Calculated properties

Q: What does PET-OMAD-S+D3(BJ) (machine-learned potential) give for trigonal As1 In1 Se1 Sn1 [#156]?
A: The mean atomic volume is 27 Å^3/atom.

Q: What does DFT (PBEsol) give for tetragonal Au3 Li1 Y4 [#123] (-1.2% biaxial strain in the (001) plane)?
A: The mean atomic volume is 23 Å^3/atom.

Task: estimate the PET-OMAD-S (machine-learned potential) result for tetragonal ordered TaW0.5Mo0.5 [#123].
Answer: mean atomic volume 16 Å^3/atom

Task: estimate the DFT (PBEsol) result for MgSnBi2 [I-42d] (remark: without LO-TO splitting).
Answer: top zone-centre optical mode 230 1/cm

Q: What does DFT (PBEsol) give for monoclinic ordered Hf0.5Ti0.5NiSi4 [#10]?
A: The longitudinal wave speed c_L in a polycrystal is 6.799 km/s, the aggregate shear-wave velocity V_S is 3.806 km/s and the Θ_D (elastic) is 513.0 K.

Task: estimate the r2SCAN meta-GGA result for tetragonal Bi2 Ca2 S1 Sr2 [#139] (-4.5% uniaxial strain along [001], other dimensions held).
Answer: calculated energy band gap 0.8 eV

Task: estimate the SevenNet-0 (machine-learned potential) result for monoclinic K2 Pb1 Te4 Zr1 [#10].
Answer: bulk modulus K 21 GPa

Q: What does PET-OMat-S (machine-learned potential) give for tetragonal C2 Hf3 N2 Ta1 [#123]?
A: The mean atomic volume is 12 Å^3/atom.